DFT results

Q: What does harmonic transition-state theory on r2SCAN+rVV10//rev-vdW-DF2 give for the dissociation of adsorbed BN into adsorbed B and N on Si-terminated TaSi₂(10-12) (remark: the same calculation in rev-vdW-DF2 missed its lab check on barriers; the surface itself rearranges)?
A: The log10 k_b (s⁻¹ per site, unit coverages) at 300 °C is 4.0.

Q: What does harmonic transition-state theory on RPBE//rev-vdW-DF2 give for the reaction C2H6* → C2H5* + H* on Si-terminated TiSi(210) (axes b < c < a)?
A: The log10 k_b (s⁻¹ per site, unit coverages) at 300 °C is 8.2 and the log10 of the reactive sticking coefficient at 300 °C is -14.5.

Task: estimate the harmonic transition-state theory on r2SCAN+rVV10//rev-vdW-DF2 result for the reaction Al(EtCp)(CH3)2* → Al(CH3)2* + (EtCp)* on Al/Ni-terminated NiAl(110) (remark: the same calculation in rev-vdW-DF2 missed its lab check on barriers; no saddle was found on the path).
Answer: log10 k_b (s⁻¹ per site, unit coverages) at 300 °C 8.8 and log10 of the reactive sticking coefficient at 300 °C 0.0

Q: What does harmonic transition-state theory on RPBE//rev-vdW-DF2 give for the reaction chain-C6* → 2 CCC* on Si-terminated tetragonal MoSi2(112) (chain-C6: a chain of bare carbon atoms) (remark: the surface itself rearranges)?
A: The log10 k_b (s⁻¹ per site, unit coverages) at 300 °C is -8.1.

Task: estimate the harmonic transition-state theory on RPBE//rev-vdW-DF2 result for the surface reaction Cl₂* → 2 Cl* over the Si-terminated (10-12) plane of NbSi₂ (remark: no saddle, as the path falls straight to the products; a reactant or product has no intact minimum).
Answer: log10 k_b (s⁻¹ per site, unit coverages) at 300 °C -17.1

Q: What does harmonic transition-state theory on rev-vdW-DF2 give for the reaction chain-C6* → 2 CCC* on Si-terminated PtSi(011) (axes b < a < c) (chain-C6: a chain of bare carbon atoms) (remark: this method missed its lab check on barriers; the surface itself rearranges)?
A: The log10 k_b (s⁻¹ per site, unit coverages) at 300 °C is 7.4.

Task: estimate the harmonic transition-state theory on optB88-vdW//rev-vdW-DF2 result for the reaction Al(iPr-amd)Cl* → AlCl* + iPr-amd* on Al/Co-terminated CoAl(110) (iPr-amd: N,N'-diisopropylacetamidinate) (remark: the same calculation in rev-vdW-DF2 missed its lab check on barriers).
Answer: log10 k_b (s⁻¹ per site, unit coverages) at 300 °C 9.9

Task: estimate the harmonic transition-state theory on RPBE//rev-vdW-DF2 result for Si₃H₈* → SiH₃SiHSiH₃* + H* on Si-precovered Ni/Si-terminated NiSi(111) (2.6 Si/nm²) (in-plane cell area 1.16 nm²).
Answer: log10 k_b (s⁻¹ per site, unit coverages) at 300 °C 0.8 and log10 of the reactive sticking coefficient at 300 °C -12.3

Q: What does harmonic transition-state theory on optB88-vdW//rev-vdW-DF2 give for the TiSi₂(131) surface step HCN(ad) → CN(ad) + H(ad) (Strukturbericht C54, Si/Ti-terminated, cell edges a < b < c) (remark: the same calculation in rev-vdW-DF2 missed its lab check on barriers)?
A: The log10 k_b (s⁻¹ per site, unit coverages) at 300 °C is 8.4 and the log10 of the reactive sticking coefficient at 300 °C is 0.0.

Q: What does harmonic transition-state theory on optB88-vdW//rev-vdW-DF2 give for Al(CH₃CH(CH₂)CH₃)2* + CuCl* → Al(CH₃CH(CH₂)CH₃)2Cl* + Cu* on the Al-terminated θ-CuAl₂(001) surface (remark: the same calculation in rev-vdW-DF2 missed its lab check on barriers; the surface itself rearranges; the saddle has no imaginary mode on a rigid slab)?
A: The log10 k_b (s⁻¹ per site, unit coverages) at 300 °C is 5.9.

Task: estimate the harmonic transition-state theory on RPBE//rev-vdW-DF2 result for the surface reaction H₂(ad) → 2 H(ad) on Rh(111) with coadsorbed acetylacetonate (acac) at 1.3 nm⁻² (1.57 nm² cell, acac: acetylacetonate).
Answer: log10 k_b (s⁻¹ per site, unit coverages) at 300 °C 8.9 and log10 of the unblocked reaction probability per gas-surface encounter at 300 °C (no blocking by the layer) -0.3

Task: estimate the harmonic transition-state theory on rev-vdW-DF2 result for the splitting of the adsorbed acetylacetonate complex RuO(acac) into surface-bound Ru(acac) and O species on Ru(10-11) (acac: acetylacetonate) (remark: this method missed its lab check on barriers; close to its periodic image, so may depend on the cell's size).
Answer: log10 k_b (s⁻¹ per site, unit coverages) at 300 °C 7.7

Q: What does harmonic transition-state theory on r2SCAN+rVV10//rev-vdW-DF2 give for CH₃OH* dissociation to CH₂OH* and H* on the Mo/N termination of β-Mo₂N(001) (remark: the same calculation in rev-vdW-DF2 missed its lab check on barriers; the program warned about an electronic state)?
A: The log10 k_b (s⁻¹ per site, unit coverages) at 300 °C is 3.3.

Q: What does harmonic transition-state theory on optB88-vdW//rev-vdW-DF2 give for the reaction TiF4* + AlI3* → AlFI3* + TiF3* on Al-terminated γ-TiAl(110) (remark: the same calculation in rev-vdW-DF2 missed its lab check on barriers; a reactant or product has no intact minimum)?
A: The log10 k_b (s⁻¹ per site, unit coverages) at 300 °C is 3.6.

Task: estimate the harmonic transition-state theory on rev-vdW-DF2 result for Cl abstraction from SiCl₃N(C(CH₃)(NCH₃))(CH₃)* by the Si-terminated NiSi₂(111) surface to give SiCl₂N(C(CH₃)(NCH₃))(CH₃)* and Cl* (remark: this method missed its lab check on barriers; the saddle is mainly another motion than the bond's breaking).
Answer: log10 k_b (s⁻¹ per site, unit coverages) at 300 °C -0.6 and log10 of the reactive sticking coefficient at 300 °C -4.8

Q: What does harmonic transition-state theory on r2SCAN+rVV10//rev-vdW-DF2 give for SiH₃SiHSiH₃* decomposition to SiH₃SiH* + SiH₃* on an Si-terminated IrSi(011) slab with axes labelled so that b < a < c (remark: the same calculation in rev-vdW-DF2 missed its lab check on barriers)?
A: The log10 k_b (s⁻¹ per site, unit coverages) at 300 °C is 1.9.

Q: What does harmonic transition-state theory on optB88-vdW//rev-vdW-DF2 give for BN(CH₃)₂* → N(CH₃)₂* + B* on Mo(111) (remark: the same calculation in rev-vdW-DF2 missed its lab check on barriers; a lower minimum than the products' lies just after the saddle)?
A: The log10 k_b (s⁻¹ per site, unit coverages) at 300 °C is 4.9.

Q: What does harmonic transition-state theory on rev-vdW-DF2 give for the surface reaction SiCl_ad → Cl_ad + Si_ad on the Ni termination of δ-Ni₂Si(100) (unit cell with b < a < c) (remark: this method missed its lab check on barriers; the surface itself rearranges; the saddle is mainly another motion than the bond's breaking)?
A: The log10 k_b (s⁻¹ per site, unit coverages) at 300 °C is 8.1.

Task: estimate the harmonic transition-state theory on optB88-vdW//rev-vdW-DF2 result for Al(C₂H₅)* + H* → Al* + C₂H₆* on the Al-terminated RuAl(100) surface (remark: the same calculation in rev-vdW-DF2 missed its lab check on barriers).
Answer: log10 k_b (s⁻¹ per site, unit coverages) at 300 °C -2.0

Task: estimate the harmonic transition-state theory on optB88-vdW//rev-vdW-DF2 result for the step MoOCl₄* + H* → MoOCl₃* + HCl* on Mo₅Si₃(110) with Si termination (remark: the same calculation in rev-vdW-DF2 missed its lab check on barriers; a bond is so stretched that an adsorbate may be little more than its pieces).
Answer: log10 k_b (s⁻¹ per site, unit coverages) at 300 °C -0.1

Task: estimate the harmonic transition-state theory on rev-vdW-DF2 result for Al(CH₃)₂* + WO₂Cl₂* → Al(CH₃)₂Cl* + WO₂Cl* on W(110) (remark: this method missed its lab check on barriers; only an estimate, as no saddle converged).
Answer: log10 k_b (s⁻¹ per site, unit coverages) at 300 °C 8.5

Task: estimate the harmonic transition-state theory on RPBE//rev-vdW-DF2 result for the loss of iodine from SiI₃OC(CH₃)(CHC(CH₃)(O))* to form SiI₂OC(CH₃)(CHC(CH₃)(O))* and I* on the RuSi(110) facet (CsCl-type, Ru/Si-terminated) (remark: it probably has a faster way to split).
Answer: log10 k_b (s⁻¹ per site, unit coverages) at 300 °C -7.4 and log10 of the reactive sticking coefficient at 300 °C -17.5

Task: estimate the harmonic transition-state theory on r2SCAN+rVV10//rev-vdW-DF2 result for SiCl₃N(CH₃)₂(a) → SiCl₂N(CH₃)₂(a) + Cl(a) on the Si-terminated (110) face of Mo₃Si (remark: the same calculation in rev-vdW-DF2 missed its lab check on barriers).
Answer: log10 k_b (s⁻¹ per site, unit coverages) at 300 °C -1.0 and log10 of the reactive sticking coefficient at 300 °C -3.5

Task: estimate the harmonic transition-state theory on optB88-vdW//rev-vdW-DF2 result for COH* → OH* + C* on Al-terminated Al₃Ta(110) (remark: the same calculation in rev-vdW-DF2 missed its lab check on barriers; a lower minimum than the products' lies just after the saddle).
Answer: log10 k_b (s⁻¹ per site, unit coverages) at 300 °C -2.1